{"compound": "Sc4In2AlN7", "space_group": "I4mm", "method": "r2SCAN", "CBM effective mass [m0]": 0.29}
{"compound": "Ca2Ni3", "space_group": "P-3m1", "system": "in the unit cell of Sr2Ni3", "method": "PBEsol", "mean nearest-neighbour distance [angstrom]": 2.464, "mean first-shell distance ⟨R⟩ for the Ca site [angstrom]": 2.611}